Simulation summary

Crystal; Symmetry; System; Functional; Remark; Formation energy from the elements [eV/atom]
trigonal ZrHf2SiC4; P3m1; P3m1 ordered phase, 30% dissimilar pairs; SevenNet-0 (machine-learned potential); -; -0.24
tetragonal Ga2AuPtLa; P4/nmm; -; r²SCAN; -; -0.96
Sn2Pb3Se2Te3; Imm2; -; GGA-PBEsol; -; -0.39
SnBr2O3S2; P3121; -; r²SCAN+D3(BJ); -; -0.80
tetragonal Al4SbSe3; I4/mmm; -; MACE-MPA-0 (machine-learned potential); -; -0.36
Rb4CuAgP2; Cm; -; vdW-DF2; doubtful: it includes the strain energy of another functional's geometry; -0.44
rhombohedral CdLaPS; R-3m; -; BEEF-vdW; -; -1.23
tetragonal OsCs3O4; I4/mmm; -; SCAN; doubtful: it includes the strain energy of another functional's geometry; -1.49
rhombohedral Mn3CrTe8; R-3m; -; r²SCAN+rVV10; -; -0.40
Ba2IrRhTa2F2; P-4m2; -; r²SCAN; -; -1.32
rhombohedral GeSnO3; R3m; -; DFT-LDA; -; -1.64
monoclinic Al5Rh2Ti; P2/m; -; rMS-RPBEl; -; -0.54